DFT results

Crystal  Case  Theory  Remark  Quadrupole coupling C_Q of ⁷¹Ga [MHz]
amorphous Ga-Zn oxide (Ga:Zn = 5:1)  Ga atom (bonded to 4 O and 1 H; to 5 O without the defect; 2.13 Å from the defect) at an O vacancy holding two H (charge 0; as two H on metals; the missing O was bonded to 3 Ga; nearest metals Ga at 1.8 Å, Ga at 2.1 Å, Ga at 2.2 Å, Ga at 3.1 Å and Zn at 3.4 Å)  LAK on r2SCAN geometries  such values missed their lab check; a learned potential made the glass  30.9